alpha-Sr₃P₂O₈, oxygen-site fluorine (F_O) (2-fold site), 3.12% F doping by PBEsol => net spin moment of the cell 1 μB, largest spin moment on one atom 0.276 μB
CoNiGeSi [P2₁], (100) slab, film thickness 13.5 Å by LDA => work function 4.76 eV
TiBiFeRuO₆ [R3] by SevenNet-l3i5 (machine-learned potential) => elastic Debye temperature 300.0 K
TaSeTe [R3m], 2D form, 2L by PBE+D3(BJ) => cleavage energy 0.64 J/m2
Pd-Ni-Zn compound PdNiZn₂ [Pmmm], (110) slab, film thickness 8.6 Å by PBE => mean distance to the nearest neighbour 2.529 Å, distance between the film's outermost nuclei 6.804 Å, shortest distance between two atoms 2.445 Å
CeFeSi (cerium iron silicide) [P4/nmm], (100) slab, film thickness 4.0 Å by PBE => ionization potential 3.22 eV
gallium antimonide [P4/mmm], (110) slab, film thickness 11.6 Å by PBE => work function 4.35 eV [observed: GaSb (F-43m): work function 4.76 eV (single crystal, (110) face, p-type)]
HfPtGe2 [Pmn21] by PET-MAD-S 1.6 (machine-learned potential) => volume 18.0 Å³/atom
HfZrSe₆ (hafnium zirconium selenide) [Pm], 2D form, 2L by PBE+D3(BJ) => mean distance to the nearest neighbour 2.571 Å, height between the outermost atoms 15.48 Å, mean spacing of the layers 9.255 Å
Al₅InGa₂N₈ (aluminum indium gallium nitride) [Cm] by revPBE+D3(BJ) (remark: doubtful: it includes the strain energy of another functional's geometry) => formation energy -0.94 eV/atom
AgZn₂InSe₄ (silver zinc indium selenide) [P1], neutral indium vacancy (V_In), 32-atom supercell, referenced to the pure elements by r2SCAN (remark: doubtful: it includes the strain energy of another functional's geometry) => formation energy 3.72 eV
CdSnAsP [Cc] by r2SCAN => hole mass (harmonic mean over directions) 0.081 m_e, shear modulus (Hill average) 28.59 GPa, Young's modulus (Hill average) 74.00 GPa, Poisson's ratio (Hill average) 0.294, longitudinal speed of sound in a polycrystal 4.340 km/s, transverse speed of sound in a polycrystal 2.344 km/s